Simulation summary

With r²SCAN, we obtain for intermetallic BaMg6Zn4 [P-6m2] an elastic constant C11 of 80.9 GPa, an elastic constant C12 of 27.9 GPa, an elastic constant C13 of 20.8 GPa, an elastic constant C33 of 91.5 GPa and an elastic constant C44 of 33.7 GPa.
With r²SCAN, we obtain for Bi1 Br1 Cd1 S2 [C2/m] an elastic constant C11 of 58.5 GPa, an elastic constant C12 of 27.6 GPa, an elastic constant C13 of 23.7 GPa, an elastic constant C22 of 85.7 GPa, an elastic constant C23 of 28.5 GPa and an elastic constant C33 of 54.6 GPa.
With r²SCAN, we obtain for Hf5P6 (hafnium phosphide) [C2/m] an elastic constant C46 of 28.8 GPa.
With r²SCAN, we obtain for intermetallic Sr4Cu3Ag [Pmm2] an elastic constant C11 of 55.6 GPa, an elastic constant C12 of 22.3 GPa, an elastic constant C13 of 21.6 GPa, an elastic constant C22 of 47.8 GPa, an elastic constant C23 of 21.6 GPa and an elastic constant C33 of 35.1 GPa.
With r²SCAN, we obtain for TiNi9Si2 (titanium nickel silicide) [P4/mmm] an elastic constant C11 of 323 GPa, an elastic constant C12 of 183 GPa, an elastic constant C13 of 186 GPa, an elastic constant C33 of 319 GPa, an elastic constant C44 of 149 GPa and an elastic constant C66 of 141 GPa.
Calculations on intermetallic LaCuAl [Pnma] with r²SCAN yield an elastic constant C44 of 38.2 GPa, an elastic constant C55 of 37.3 GPa and an elastic constant C66 of 34.1 GPa.
With r2SCAN+rVV10, we obtain for LaRhTe (lanthanum rhodium telluride) [F-43m] an elastic constant C11 of 177 GPa, an elastic constant C12 of 56.8 GPa and an elastic constant C44 of 24.1 GPa.
With r²SCAN, we obtain for Bi1 O5 Si1 Y1 [Pbca] an elastic constant C44 of 82.2 GPa, an elastic constant C55 of 65.7 GPa and an elastic constant C66 of 67.1 GPa.